Calculated properties

We ran r2SCAN meta-GGA on YAlGa (P-6m2) and found that its density is 4.924 g/cm³, its mean distance to the nearest neighbour is 2.717 Å, its lattice constant a is 4.325 Å, its lattice constant c is 3.864 Å and its mean distance from the Ga site to its 3 nearest neighbours is 2.497 Å.
We ran HSE06 hybrid DFT on ordered Lu2S2Te0.5Se0.5 (C2/m) and found that its density is 6.292 g/cm³, its mean distance to the nearest neighbour is 2.706 Å, its lattice constant a is 6.636 Å, its lattice constant b is 12.85 Å, its lattice constant c is 6.637 Å and its β of the conventional cell is 105.3 °.
We ran HSE06 hybrid DFT on Ca6SnPbNF (F-43m) and found that its density is 4.180 g/cm³, its mean distance to the nearest neighbour is 2.606 Å, its lattice constant a is 9.839 Å, its mean distance from Pb to its 12 nearest neighbours is 3.480 Å and its mean distance from Sn to its 12 nearest neighbours is 3.480 Å.
When In5AlSb6 (P3m1) is calculated with r2SCAN meta-GGA, the density is 5.388 g/cm³, the mean distance to the nearest neighbour is 2.793 Å, the lattice constant a is 4.577 Å, the lattice constant c is 22.62 Å and the mean distance from the Sb site to its first shell of neighbours is 2.810 Å.
When ordered Na0.5Li0.5S (P-6m2) is calculated with r2SCAN meta-GGA, the density is 1.924 g/cm³, the mean distance to the nearest neighbour is 2.483 Å, the lattice constant a is 4.289 Å, the lattice constant c is 5.094 Å and the mean distance from the S site to its first shell of neighbours is 2.176 Å.
When ordered Zn0.25Cd0.75P2 (P1) is calculated with r2SCAN meta-GGA, the density is 4.018 g/cm³, the mean distance to the nearest neighbour is 2.283 Å, the lattice constant a is 5.156 Å, the lattice constant b is 5.341 Å, the lattice constant c is 9.762 Å and the mean distance from Cd to its 4 nearest neighbours is 2.573 Å.
When MgZn2As2 (P-3m1) is calculated with r2SCAN meta-GGA, the density is 5.327 g/cm³, the mean distance to the nearest neighbour is 2.570 Å, the lattice constant a is 4.051 Å, the lattice constant c is 6.688 Å and the mean distance from the As site to its 7 nearest neighbours is 2.658 Å.
We ran r2SCAN meta-GGA on Al3AsSb2 (Imm2) and found that its density is 4.076 g/cm³, its mean distance to the nearest neighbour is 2.538 Å, its lattice constant a is 4.252 Å, its lattice constant b is 12.75 Å, its lattice constant c is 6.003 Å and its mean distance from the Al site to its 4 nearest neighbours is 2.604 Å.
We ran r2SCAN meta-GGA on TiNb2RuN4 (Pmm2) and found that its density is 7.484 g/cm³, its mean distance to the nearest neighbour is 2.101 Å, its lattice constant a is 2.889 Å, its lattice constant b is 5.472 Å, its lattice constant c is 5.484 Å and its mean distance from the Ru site to its 6 nearest neighbours is 2.269 Å.
When TiZnGe (P-6m2) is calculated with r2SCAN meta-GGA, the density is 6.784 g/cm³, the mean distance to the nearest neighbour is 2.559 Å, the lattice constant a is 4.186 Å, the lattice constant c is 2.998 Å and the mean distance from the Ge site to its 3 nearest neighbours is 2.417 Å.
When NaLiSe2 (P-6m2) is calculated with r2SCAN meta-GGA, the density is 3.369 g/cm³, the mean distance to the nearest neighbour is 2.650 Å, the lattice constant a is 4.351 Å, the lattice constant c is 5.648 Å and the mean distance from the Se site to its first shell of neighbours is 2.412 Å.
When LiNi2Au9 (P-3m1) is calculated with r2SCAN meta-GGA, the density is 16.45 g/cm³, the mean distance to the nearest neighbour is 2.785 Å, the lattice constant a is 5.619 Å, the lattice constant c is 7.003 Å and the mean distance from the Ni site to its 12 nearest neighbours is 2.823 Å.